- K2NiF4-type Ca2SiO4 in I4/mmm, V substituting for Ca, 1 in 10: DFT (r2SCAN) substitution energy E_sub 3.70 eV
- trigonal Na3InCl6 in P-31c, Te substituting for Cl, 1 in 24: r2SCAN+rVV10 (remark: doubtful: it includes the strain energy of another functional's geometry) substitution energy E_sub 3.33 eV
- Ge4 Ir1 in P3_121, Mg_Ge center (site 2 of 3), site fraction 1/24: hybrid DFT (HSE06) substitution energy E_sub 0.28 eV
- B6 Hf2 Sc1 in P-31m, W_Hf center, site fraction 1/12: DFT (LDA) (remark: doubtful: it includes the strain energy of another functional's geometry) substitution energy E_sub 1.34 eV
- CaAg5F8 in I-4, Cl substituting for F (2-fold site), 1 in 16: DFT (PBEsol) substitution energy E_sub 0.86 eV
- Mo3 Nb1 in P4/mmm, Hf_Nb center, site fraction 1/8: PET-OMAD-S (machine-learned potential) substitution energy E_sub 0.15 eV
- α-TeO2 in P41212, Br substituting for O, 1 in 16: MACE-MPA-0 (machine-learned potential) substitution energy E_sub 2.15 eV
- dizirconium silicide in I4/mcm, Ti_Zr center, site fraction 1/16: hybrid DFT (HSE06) substitution energy E_sub 0.48 eV
- diarsenic tritelluride in P-1, Bi_Te center (6-fold site), site fraction 1/21: r2SCAN+D3(BJ) substitution energy E_sub 0.83 eV
- TaWSSe3 in Cm, P substituting for Se (site 1 of 6), 1 in 12: DFT (r2SCAN) (remark: doubtful: it includes the strain energy of another functional's geometry) substitution energy E_sub 1.50 eV
- Ba5 Cr5 O14 in P-3m1, W_Cr center (site 3 of 3), site fraction 1/5: DFT (PBEsol) (remark: not the ground state) substitution energy E_sub 1.00 eV
- Ba5Pd2Sn in Fmmm, K substituting for Ba (site 3 of 3), 1 in 20: DFT (PBEsol) (remark: doubtful) substitution energy E_sub 0.66 eV
- As1 Bi1 Sr2 Zn1 in P-1, Ca_Sr center (3-fold site), site fraction 1/12: hybrid DFT (HSE06) substitution energy E_sub 0.19 eV
- Bi1 La1 O4 in P2_1/c, S_O center (site 4 of 4), site fraction 1/16: SevenNet-l3i5 (machine-learned potential) substitution energy E_sub 1.89 eV
- Hf1 Se8 Sn2 Zr1 in P-3m1, I_Se center (site 2 of 4), site fraction 1/24: PET-OMat-S+D3(BJ) (machine-learned potential) substitution energy E_sub -0.18 eV
- Al2 Cu1 Y1 in C2/m, La_Y center (20-fold site), site fraction 1/9: r2SCAN+SOC (remark: doubtful: it includes the strain energy of another functional's geometry) substitution energy E_sub -0.01 eV
- Au2 Nb1 in P6/mmm, Ge_Nb center, site fraction 1/9: r2SCAN+D3(BJ)-ATM (remark: doubtful: it includes the strain energy of another functional's geometry) substitution energy E_sub 1.61 eV
- M'-type yttrium orthotantalate, Cu_Ta center, site fraction 1/4: optB88-vdW (remark: doubtful: it includes the strain energy of another functional's geometry) substitution energy E_sub 12.23 eV
- C4 Nb1 Ta1 Ti2 in P4mm, Hf_Ti center (site 1 of 2), site fraction 1/8: DFT (r2SCAN) substitution energy E_sub 0.12 eV
- Al1 Ga3 P1 Sb3 in Amm2, Ge_Sb center (next to 4 Ga), site fraction 1/12: SevenNet-l3i5 (machine-learned potential) substitution energy E_sub -0.03 eV
- Al4 Cu3 La2 Pt1 in P-4m2, Cd_Al center (site 2 of 3), site fraction 1/16: r2SCAN+SOC substitution energy E_sub 0.71 eV
- C1 In1 Zr2 in R-3m, Mg_In center, site fraction 1/7: MS1 (remark: doubtful: it includes the strain energy of another functional's geometry) substitution energy E_sub 0.91 eV
- Cd3 Se1 Te2 in P-4m2, S_Te center (site 2 of 3), site fraction 1/8: DFT (PBEsol) substitution energy E_sub -0.43 eV
- Ge1 S3 Se3 Sn2 in P3m1, Cl_Se center (site 2 of 3), site fraction 1/12: r2SCAN+D3(BJ) substitution energy E_sub -1.11 eV